Calculations on a SrRuO3/t-BaTiO3 (P4mm)/SrRuO3 (001) junction with SrO-terminated electrodes at zero bias (short circuit) (17 cation planes thick, ending in TiO2, cubic perovskite SrRuO3 strained to fit the film, abrupt single-domain model, with Hf in place of all the outermost cations at its top interface, polarized toward the top interface, at the interface that the polarization points away from) with r²SCAN+rVV10 (remark: not checked against measurements) yield a distance from the film's outermost cations to the electrode's first plane of 1.95 Å, a buckling of the electrode's first plane of 0.07 Å, a Bader charge of the nearer half of the electrode of 1.62 e/nm², a mean Bader charge of the film's outermost O of -1.31 e and a greatest height of the film's O beyond its outermost cations of 0.10 Å.